According to DFT (LDA), antipolar orthorhombic (Pbca) ZrO₂ co-doped with 3.12 cat.% Si and 3.12 cat.% Ce (fully relaxed, single Zr₃₀SiCeO₆₄ SQS) (remark: not checked against measurements) has an energy relative to the polar Pca21 phase of 2.1 meV per formula unit.

At the rev-vdW-DF2 level, one hydrogen atom incorporated on the zirconium sublattice of ZrSi₂ at 4.3 Å below the silicon-terminated (021) face (axes c < a < b, H sits at the side of the vacancy, whose formation is included) shows a height of H above the clean surface's top atoms of -3.00 Å, a displacement of H from the lattice site of 1.90 Å, a distance from H to the nearest Si of 1.79 Å, a distance from H to the nearest Zr of 2.00 Å, a Bader charge of H of -0.49 e and a largest displacement of a host atom of 0.22 Å.

According to CCSD(T)//ωB97X-D3(BJ), the MnI(CO)₂⁺ + CO + 2e⁻ channel in electron ionization of gas-phase MnI(CO)₃ (remark: not checked against measurements; a large triples correction; a ground state's spin is unsure) has a thermochemical threshold energy at 0 K of 7.98 eV.

According to DFT-r2SCAN, vacancy-assisted Ag migration in V₂AlC (P6₃/mmc) (substitutional on the Al site, paired with V_Al) (remark: not checked against measurements; activation energies built on it missed their lab check) has a migration barrier (within the (001) plane) of 0.82 eV and a top of the highest hop in which the guest moves (above the lowest guest-vacancy pair) of 0.74 eV.

At the DFT-PBEsol level, the band of the C-H stretch of CH bonded to two C and Ru (the lower in wavenumber of 2 such; 3 modes per cell) at the reacting site after the step Ru(chd)(CO)3 → Ru(chd)(CO)2* + CO (chd = 1,3-cyclohexadiene) on α-Al₂O₃(0001) (hydroxylated, bridging OH: 15.3 nm⁻²) (cell area 1.4 nm²) (remark: such values missed their lab check in r2SCAN+rVV10; the product may have lower forms) shows a harmonic wavenumber (intensity-weighted mean) of 3039 cm-1.

According to rev-vdW-DF2, CH3 adsorbed on Mo(321) precovered with 6.3 Br per nm² (1.11 nm² cell) has a net Bader charge on the adsorbate of -0.41 e, a work function change on adsorption of -0.05 eV and a highest harmonic wavenumber of the adsorbate of 3004 cm-1.

According to r2SCAN+rVV10, a Zr atom (in C6H18N3Zr; bonded to 3 N, and to 2 O of the surface) of the adsorbed product of the step O-H* + Zr(NMe2)4 → O-Zr(NMe2)3* + HNMe2 on non-crystalline Ta₂O₅ carrying 4.7 OH per nm² of surface (adsorbate coverage of 0.79 per nm²) (remark: one small patch, and a learned potential made the glass; the surface is metastable, as it has a lower form; the product may have lower forms) has a shortest bond length Zr-N of 2.04 Å, a longest bond length Zr-N of 2.10 Å, a shortest bond length Zr-O (to the surface) of 1.99 Å, a longest bond length Zr-O (to the surface) of 2.71 Å and a height above the adsorbate-free surface's top heavy atom of 0.5 Å.

According to a mean-field microkinetic model on r2SCAN+rVV10//rev-vdW-DF2 (worse than guessing on published processes), thermal ALD of tungsten films on W(110) from WCl₅, with H₂ as the second reactant (doses: 10 Pa for 2 s then 100 Pa for 10 s, with 5 s purges) (remark: this model missed its lab check; depends on steps whose barriers are unknown; no growth of W; that may be false, as this functional puts deposition too far uphill) has a net W growth per cycle (100 °C) of 0.00 atoms/nm², a net W growth per cycle (200 °C) of 0.00 atoms/nm², a net W growth per cycle (300 °C) of 0.00 atoms/nm² and a net W growth per cycle (400 °C) of 0.15 atoms/nm².

At the DD-RSH-CAM level, a Co-for-La substitution in hexagonal La₂O₃ (remark: this method missed its lab check on levels) shows a zero phonon line (electron capture at charge 0) of 3.53 eV, a relaxation energy (electron capture at charge 0) of 1.47 eV, a mean phonon energy (electron capture at charge 0) of 72 meV, a lower bound on the Huang Rhys factor (electron capture at charge 0) of 20.3, a classical barrier to nonradiative capture (electron capture at charge 0) of 0.72 eV and an emission peak if radiative (electron capture at charge 0) of 2.06 eV.

According to DFT-r2SCAN, S bound to the Ru vacancy in Ru₂Al₃ (I4/mmm) (S with 4 Ru and 5 Al neighbors, one Al leaving its site to form the antisite Al_Ru) has a Bader charge of S of -0.88 e and a Bader volume of S of 15.3 Å³.

According to r2SCAN on r2SCAN+rVV10 geometries, a Ru atom (bonded to 7 C, and to Co of the surface) of intact adsorbed tricarbonyl(1,3-cyclohexadiene)ruthenium on pristine Co(0001) (adsorbate coverage of 1.19 per nm²) has a Bader charge of Ru (ground state) of 0.59 e, a Bader charge of Ru (with the core hole, counting its charge) of 0.22 e and an adsorbate's gain of Bader electrons with the core hole (which overstates the charge transfer) of 0.96.

At the ωB97M-V/SMD//B3LYP-D4 level, hydrolytic Hf–N bond scission by H2O in aqueous solution (oxidised hafnium nitride surface modelled as a HfF₃-NHHf(OH)₃ cluster) (hydrolyzed in pure water, 3 more waters included explicitly) (remark: this method missed its lab check; the metal has fewer neighbors than in many solids, so may react far more easily than its film; the metal may hold too few waters; ωB97M-V's barriers on metals are below measured ones; forms with a further bridge, which can be much lower, were left out) shows a Gibbs energy barrier at 25 °C (largest rise from the reactants or any minimum reached first) of 60.2 kJ/mol and a log10 of the Eyring rate per bond in s⁻¹ (25 °C, in pure water) of 2.3.

At the optB88-vdW//rev-vdW-DF2 level, the reaction Ir(MeCp)(chd)* → Ir(chd)* + (MeCp)* on Ir(211) precovered with 7.7 O per nm² (1.82 nm² cell, chd: 1,3-cyclohexadiene) (remark: the same calculation in rev-vdW-DF2 missed its lab check on clean surfaces' barriers) shows an energy of the transition state relative to the gas-phase reactant of -2.34 eV.

According to PBEsol on r2SCAN+rVV10 geometries, a shorted capacitor of wurtzite Al0.67Sc0.33N (0001) between Ti-ended TiN(111) electrodes (8 cation planes thick, ordered alloy with zigzag chains of the rarer cation, rock-salt TiN strained to fit the film, single domain, with In in place of all the outermost cations at its top interface, at the top electrode) (remark: the same calculation in r2SCAN+rVV10 missed its lab check; the electrode is strained by up to 5.6%; an interface reacted; includes any change in the interface's bonding) has a change in the electron barrier on polarization switching (pointing away from the electrode minus toward it) of 0.71 eV.

At the DFT-r2SCAN level, a free-standing [100] nanowire (d = 1.29 nm) of Al₃Ti (I4/mmm) (D022, Al₂₄Ti₈ per repeat unit (32 atoms), T = 300 K, conduction along the nanowire axis) (remark: not checked against measurements; magnetic here, unlike the bulk, perhaps spuriously) shows a ballistic conductance (Fermi level shifted by -0.2 eV) of 7.65 G₀, a ballistic conductance (Fermi level shifted by -0.1 eV) of 5.31 G₀, a ballistic conductance (Fermi level shifted by +0.1 eV) of 4.92 G₀ and a ballistic conductance (Fermi level shifted by +0.2 eV) of 4.12 G₀.

According to r2SCAN+rVV10, an α-In₂Se₃ monolayer (at -1% biaxial strain, in a form with sixfold metals and the middle anion off-centre, on the polar form's lattice) (remark: not checked against measurements) has an energy relative to the polar form of -13.84 meV per 5-atom cell.

At the r2SCAN+rVV10 level, the reaction Br* + H* → HBr(g) (recombinative desorption) at two neighbouring top atoms (Si-Br and Si-H) on otherwise H-terminated Si(111) (1.15 nm² supercell) (remark: the saddle covers only part of the step) shows a zero-point correction to the activation barrier of -0.15 eV.

At the RPBE on r2SCAN geometries level, Be_Ti in a-TiB₂ (average over sites) (remark: not checked against measurements; a learned potential made the glass) shows a substitution energy (against bulk Be and bulk Ti) of 2.27 eV.

At the DFT-r2SCAN level, an H atom (of a hydroxyl; nearest O at 1.009 and 1.60 Å; its O has Ga at 1.86 Å (which has 4 O), Ga at 1.95 Å (5 O)) at an O vacancy holding two H (charge +2; as one H on metal and a hydroxyl; the missing O was bonded to 3 Ga; nearest metals Ga at 1.7 Å, Ga at 2.1 Å, Ga at 2.9 Å, Ga at 3.3 Å and Ga at 3.4 Å) in Ga₂O₃ in the amorphous phase (remark: such values missed their lab check, which had only other elements; a learned potential made the glass) shows a quadrupole coupling C_Q of ²H of 0.173 MHz and a field-gradient asymmetry η of 0.07.

At the r2SCAN+rVV10 level, a shorted FeCAP made of (001)-oriented Pca21 Hf₀.₅Zr₀.₅O₂ and W(110) electrodes (8 cation planes thick, ordered alloy, bcc W strained to fit the film, abrupt single-domain model, polarization counted from cubic fluorite, with V in place of all the outermost cations and 1/2 O added for each outermost cation at its top interface, polarized away from the top interface, planes counted from the interface that the polarization points away from) (remark: not checked against measurements) shows a mean cation Bader charge in cation plane 1 of 1.88 e, a mean cation Bader charge in cation plane 2 of 2.67 e, a mean cation Bader charge in cation plane 3 of 2.67 e, a mean cation Bader charge in cation plane 4 of 2.67 e, a mean cation Bader charge in cation plane 5 of 2.67 e and a mean cation Bader charge in cation plane 6 of 2.67 e.

According to r2SCAN+rVV10 with HSE06 band edges, a Pd-for-Zn substitution in ZnTe has a zero phonon line (electron capture at charge 0) of 1.42 eV, a relaxation energy (electron capture at charge 0) of 0.18 eV, a mean phonon energy (electron capture at charge 0) of 16 meV, a lower bound on the Huang Rhys factor (electron capture at charge 0) of 11.6, a classical barrier to nonradiative capture (electron capture at charge 0) of 2.07 eV and an emission width at 300 K (electron capture at charge 0) of 0.23 eV.

At the transition-state theory on r2SCAN+rVV10 level, the reaction O-Sn(NMe2)2(OH)* + H2O → O-Sn(NMe2)(OH)2* + HNMe2 (co-reactant's ligand exchange; following O-H* + Sn(NMe2)4 → O-Sn(NMe2)3* + HNMe2 and then O-Sn(NMe2)3* + H2O → O-Sn(NMe2)2(OH)* + HNMe2; the grafted Sn is bonded to one O of the surface) on (101)-oriented alpha-cristobalite SiO₂ with a silanol number of 4.9 OH/nm2 (all single silanols) (1.63 nm² supercell) (remark: this method missed its lab check on barriers; the products lie above the transition state) shows a log10 of the rate of crossing the barrier in s⁻¹ (from the gas at 1 Torr, per free site, 400 °C) of 4.4, a log10 of the rate constant of crossing the barrier in s⁻¹ (from the adsorbed state, 100 °C) of 9.4, a log10 of the rate constant of crossing the barrier in s⁻¹ (from the adsorbed state, 200 °C) of 9.9, a log10 of the rate constant of crossing the barrier in s⁻¹ (from the adsorbed state, 300 °C) of 10.2 and a log10 of the rate constant of crossing the barrier in s⁻¹ (from the adsorbed state, 400 °C) of 10.5.

According to HISS, a Nb-for-Hf substitution paired with a Si-for-Hf substitution in monoclinic HfO₂ (P2₁/c) (net magnetization 1 μB (q = -2), 2 μB (q = -3)) (remark: may be a broken-symmetry spin state; the pair isn't bound at some charges; such values missed their lab check) has a vertical photoionization energy (electron release from charge -3) of 1.81 eV.

According to RPBE//r2SCAN+rVV10, the reaction Si(OEt)4 → Si(OEt)3* + OEt* (dissociative adsorption) on clean TiN(100) (1.16 nm² surface cell) (remark: r2SCAN+rVV10 missed its lab check on barriers; a higher saddle may lie on the way; crowded by its periodic images) has an activation barrier (from the adsorbed state) of 0.86 eV, a transition-state energy (relative to the separated reactants) of 1.39 eV, a reverse barrier of 0.76 eV and an overall barrier (largest rise from any state to a later one) of 1.39 eV.